Simulation summary

compound & space group & system & method & remark & E_vac − E_VBM [eV] & lab value \\
\hline
Zn4S2SeTe & Cm & (010)-oriented surface, 4.0 Å thick & DFT-LDA & - & 5.95 & - \\
K6Cl5Br & P2/m & (110)-oriented surface, 3.9 Å thick & HSE06 hybrid DFT & - & 6.47 & - \\
hexagonal CdTe & - & (10-10)-oriented surface, 16.1 Å thick & PW91 & - & 5.36 & CdTe (F-43m): ionisation energy 5.7 eV \\
Sc2Sb2Se2STe3 & - & 2D sheet & DFT (PBEsol) & doubtful & 5.42 & - \\
BN & P-6m2 & 2D sheet, 3-layer & DFT-LDA & - & 6.04 & - \\
Zn3SSe2 & P3m1 & (11-20)-oriented surface, 8.0 Å thick & DFT (PBEsol) & - & 5.88 & - \\
MoWS2Se2 & Pm & 2D sheet, number of layers: 1 & HSE06@PBE & doubtful & 6.03 & - \\
Al6As4SbP & Cm & (010)-oriented surface, 12.3 Å thick & DFT-LDA & - & 5.28 & - \\